Simulation summary

hybrid DFT (HSE06) predicts that Tutton salt (NH₄)₂Ni(SO₄)₂·6H₂O has a calculated minimum direct band gap of 6.67 eV.

r²SCAN+rVV10 gives Ac₄Ir₂Se (#166) a calculated Eg^SOC of 0.00 eV.

DFT (r2SCAN) gives Sr3In5 (Cmcm) a stiffness coefficient c44 of 25.3 GPa, a stiffness coefficient c55 of 31.5 GPa and a stiffness coefficient c66 of 24.7 GPa.

DFT (r2SCAN) gives K₃Mg(CO₃)(PO₄) (#59) a CBM effective mass of 0.60 mₑ.

DFT (r2SCAN) predicts that AmTeO₅ (#2) has a nearest-neighbour bond length d(Te–O) of 1.88 angstrom and a nearest-neighbour bond length d(Am–O) of 2.10 angstrom.

DFT (r2SCAN) gives Y3Zn9Sn2 (Immm) a density of states at the Fermi level with spin-orbit coupling of 0.36 per eV per atom.

DFT (r2SCAN) predicts that SrAg₂O₃ (#59) has a mean Ag Bader volume of 17.9 Å³, a mean Sr Bader volume of 16.4 Å³ and a mean O Bader volume of 13.3 Å³.

DFT (r2SCAN) gives the 119Sn Mössbauer spectrum of Ca₂PdSn₃ (#8) a site-averaged isomer shift δIS (CaSnO₃ or SnO₂ reference) of 2.08 mm/s.

DFT (r2SCAN) gives GaMo4Se8 (R3m) a shear modulus G of 49.2 GPa, an elastic modulus (E) of 123 GPa, a Poisson ratio of 0.25, a ρ_calc of 6.69 g/cm^3, a bulk modulus (K) of 83.4 GPa and an A^U of 0.11.

DFT (r2SCAN) gives MnNiRuSi (#216) a real part of the dielectric function at 633 nm of 9.9 and an imaginary part of the dielectric constant at a wavelength of 633 nm of 21.

r²SCAN+rVV10 shifted to the HSE06 gap predicts that RbSnAs (P63mc) has a refractive index extrapolated to infinite wavelength of 3.05, an electronic contribution to the dielectric constant of 9.29, a n(589 nm) of 3.67, a double refraction at long wavelengths of 0.326, a refractive-index anisotropy at 589 nm of 1.177 and a photon energy hν at the 1 per micron onset of direct absorption of 0.95 eV.

r²SCAN+rVV10 predicts that the 119Sn Mössbauer spectrum of Ba₂LaSnSe₅ (#36) has a Sn isomer shift relative to CaSnO₃ or SnO₂ of 2.59 mm/s, a quadrupole splitting ΔEQ of Sn of -1.35 mm/s, an electric field gradient Vzz at Sn of 14.4 ×10²¹ V/m² and an EFG asymmetry (Sn) of 0.92.

DFT (r2SCAN) gives La₄Ga (#114) a number of 5d electrons per lanthanum atom in filled states of 2.2, an occupied La 5d band center relative to the Fermi level of -1.02 eV, a number of 4f electrons per lanthanum atom in filled states of 0.1, an occupied La 4f band center relative to the Fermi level of -0.67 eV, a number of 4s electrons per gallium atom in filled states of 1.2 and an occupied Ga 4s band center relative to the Fermi level of -5.77 eV.

r²SCAN+rVV10 gives PuI₂F (#160) a volume per atom of 29.7 A^3/atom.

DFT (r2SCAN) gives Ir2CrGe (I4/mmm) a resistivity × MFP, worst axis of 30.3 ×10⁻¹⁶ Ω m².

DFT (r2SCAN) gives Bi2O3 (Fdd2) an E above hull of 151 meV/atom, an E_coh of 3.75 eV per atom, a ρ_calc of 8.74 g/cm^3 and a formation energy E_f calculated with spin–orbit coupling (SOC) of -0.954 eV per atom. In experiments on Bi2O3 (P21/c), the cohesive energy is 1735.6 kJ/mol (298 K, enthalpy of atomisation at 298.15 K) and the formation enthalpy is -573.9 kJ/mol. In experiments on Bi2O3 (bismite, P21/c), the density is 9 g/cm³.

r²SCAN+rVV10 predicts that Pb2CuO2Cl2 (I4/mmm) has an abs(m_spin) on Cu (SOC) of 0.53 Bohr magnetons.

DFT (r2SCAN) gives Li₂La₃Pb₄ (#12) a density of states at the Fermi level of 0.43 per eV per atom.

DFT (r2SCAN) predicts that KNa₄Ag₃F₁₂ (#204) has a mean net atomic charge of K from Bader analysis of 0.91 e, a mean net atomic charge of Na from Bader analysis of 0.90 e, a mean net atomic charge of Ag from Bader analysis of 1.31 e and a mean net atomic charge of F from Bader analysis of -0.70 e.

DFT (r2SCAN) predicts that La₃Mg₂Ge₄ (#12) has a volume per atom of 24.6 A^3/atom.

DFT (r2SCAN) predicts that RbTa3O6(TeO3)2 (Pbcm) has a nearest-neighbour bond length d(Ta–O) of 1.85 angstrom, a nearest-neighbour bond length d(Te–O) of 1.88 angstrom and a nearest-neighbour bond length d(Rb–O) of 2.98 angstrom.

DFT (r2SCAN) predicts that CaCu6Ga6 (Immm) has an unscreened free-carrier plasma energy ħω_p of 5.32 eV, a minimum principal-axis bare plasma energy ħω_p,min of 4.67 eV, a lowest plasmon energy ħω_pl of 14.17 eV, a plasmonic FOM (−Re ε/Im ε) at 633 nm of 0.36, a solar-weighted absorptance of an optically thick sample of 30 % and a visible light transmission (VLT) through a 10 nm film of 16 %.

DFT (r2SCAN) predicts that Ca3Au4In2Ga2 (P-3m1) has a mean net atomic charge of Ca from Bader analysis of 1.42 e, a mean net atomic charge of Au from Bader analysis of -1.25 e, a mean net atomic charge of In from Bader analysis of 0.41 e and a mean net atomic charge of Ga from Bader analysis of -0.03 e.

DFT (r2SCAN) gives ScHfZrIn (#129) an electric field gradient Vzz at In of 6.01 ×10²¹ V/m², an EFG asymmetry (In) of 0.00, a magnitude of the In quadrupole coupling constant of 112 MHz and a maximum indium nuclear quadrupole resonance (NQR) frequency of 18.7 MHz.

r²SCAN+rVV10 gives Rb2RuBr2Cl4 (I4/mmm) an E above hull of 3 meV/atom, an E_coh of 3.28 eV per atom and a ρ_calc of 3.80 g/cm^3.

hybrid DFT (HSE06) predicts that Pb₂ThCl₈ (#8) has a calculated minimum direct band gap of 4.33 eV, a calculated Eg^SOC of 3.78 eV and a calculated spin-orbit-corrected direct band-gap energy of 3.83 eV.

DFT (r2SCAN) predicts that HfCuSi (#62) has a density of states at the Fermi level of 0.39 per eV per atom.

DFT (r2SCAN) gives Mg4Pd9Al24 (P-1) a Pd-4d N(EF) per eV per Pd atom of 0.092 and an Al-3p N(EF) per eV per Al atom of 0.24.

DFT (r2SCAN) predicts that BaAgCr₂O₈ (#2) has a K0 of 49 GPa.

r²SCAN+rVV10 shifted to the HSE06 gap gives NaHgAuS₂ (#49) a photon energy hν at the 1 per micron onset of direct absorption of 2.84 eV, a calculated absorption threshold measured from the band-gap energy of 0.25 eV, a photon energy hν at the 10 per micron onset of direct absorption of 3.24 eV, a coefficient of direct absorption for 589 nm light of 0.00 per μm and an ideal PCE at 0.5 μm absorber thickness (direct transitions only) of 5.9 %.

DFT (r2SCAN) gives Ag₂Mg₃Cl₈ (#12) a nearest-neighbour bond length d(Mg–Cl) of 2.46 angstrom and a nearest-neighbour bond length d(Ag–Cl) of 2.58 angstrom.

r²SCAN+U gives Mn₃O₄ (#12) a density-of-states mass of conduction electrons of 1.3 mₑ, a CB effective density of states at 300 K of 3.6e+19 cm^-3, an energy of the next same-spin conduction band above the lowest conduction band of 0.43 eV, a spin splitting between the conduction band edges of 0.05 eV, an effective mass (holes) of 3.1 mₑ and a density of states effective mass of holes of 2.2 mₑ.